Calculated properties

Formula  Space group  experiment  Theory  Formation energy [eV per atom]
tetragonal potassium sodium tin selenide (K3NaSn3Se8)  P4/nbm, No. 125  -  r2SCAN  -0.93
Na2WO4  Fd-3m  formation enthalpy = -370.2 kcal/mol (298 K)  r2SCAN+rVV10, corrected for spin-orbit coupling  -2.35
Ca2InNbO6  P21/c  -  PBE0  -2.73
Heusler Cu2MnIn  -  -  vdW-DF2  0.15
ZnSc2S4 thiospinel  -  -  revPBE  -1.55
wurtzite-stannite Cu2MgSiS4  -  -  r2SCAN0  -0.96
rock-salt cadmium oxide  -  formation enthalpy = -61.7 kcal/mol (monteponite, 298 K)  LDA  -1.25
monoclinic K3CdB5O10  P21/c, No. 14  -  revPBE+D3  -2.19
orthorhombic mercuric sulfate  Pmn21, No. 31  formation enthalpy = -704.2 kJ/mol (orthorhombic, 298 K)  PET-MAD (a learned potential that was trained on r2SCAN), at its own relaxed structure and not DFT's  -1.13
tetragonal thallium cadmium iodide (Tl4CdI6)  P4/mnc, No. 128  -  PBE  -0.64
orthorhombic barium zinc oxysulfide  Cmcm, No. 63  -  MS2  -1.89
tetragonal neodymium vanadate  -  -  optB86b-vdW  -3.16
cubic intermetallic HoPt2  Fd-3m, No. 227  -  LDA  -1.15
NZP-type RbTi2(PO4)3  -  -  revPBE  -2.40
C40 NbSi2  P6222  formation enthalpy = -138.1 kJ/mol (hexagonal, 298 K)  BLYP  -0.21
AuCu3-type uranium trialuminide  -  formation enthalpy = -114.3 kJ/mol  PBEsol  -0.05